Computed values

At the BEEF-vdW on rescaled rev-vdW-DF2 geometries level, Mg in place of one Si atom 0.6 Å below the Si-terminated hexagonal MoSi2(10-11) surface (remark: the same calculation in rev-vdW-DF2 missed its lab check on pure metals) shows a Mg-for-Si substitution energy vs. solid magnesium and silicon of 0.04 eV and an impurity segregation energy, E(this site) − E(same site type 4.5 Å deep) of -1.33 eV. At the r2SCAN+rVV10 on rescaled rev-vdW-DF2 geometries level, Sc in place of one Al atom in the top plane of the Al-terminated Al3Ti(110) surface (remark: the same calculation in rev-vdW-DF2 missed its lab check on pure metals) shows a Sc-for-Al substitution energy vs. solid scandium and aluminum of 0.41 eV and an impurity segregation energy, E(this site) − E(same site type 5.4 Å deep) of -0.76 eV. At the r2SCAN+rVV10 on rescaled rev-vdW-DF2 geometries level, a single Sn-for-Si substitution 2.8 Å deep in the Si/Ti-terminated C54-TiSi₂(131) slab (axis convention a < b < c) (remark: the same calculation in rev-vdW-DF2 missed its lab check on pure metals) shows an E_sub (Sn replacing Si, solid α-Sn and solid Si references) of 1.43 eV and an impurity segregation energy, E(this site) − E(same site type 4.6 Å deep) of 0.08 eV. According to rev-vdW-DF2, a single substitutional As impurity in the surface plane of Ru(101̄1) (remark: this method missed its lab check on pure metals) has a substitutional impurity formation energy (μ_As set by gaseous AsH₃ minus 3/2 H₂, μ_Ru by bulk solid Ru) of -2.60 eV and an impurity segregation energy, E(this site) − E(same site type 4.4 Å deep) of -2.60 eV.